Simulation summary

We ran r²SCAN+rVV10 on PbZn4SSe4 (I-4m2) and found that its effective mass of electrons is 0.59 m0. We ran GGA-PBEsol on AgTlGeCl6 (P312) and found that its effective mass of electrons is 1.14 m0. We ran rVV10 on In2GeF4 (I4/mmm) and found that its effective mass of electrons is 0.31 m0. We ran r2SCAN meta-GGA on AlGa3Se6 (P1) and found that its effective mass of electrons is 0.21 m0. When Mg2CdZnO4 (Pmmm) is calculated with HSE06 hybrid DFT, the effective mass of electrons is 0.24 m0. We ran TASK on Sr2Ag2SeTeF2 (P4mm) and found that its effective mass of electrons is 0.39 m0. When Mg2Cd2HgTe5 (R3m) is calculated with GGA-PBEsol, the effective mass of electrons is 0.06 m0. When GaAl2B2As5 (Imm2) is calculated with BEEF-vdW, the effective mass of electrons is 0.36 m0.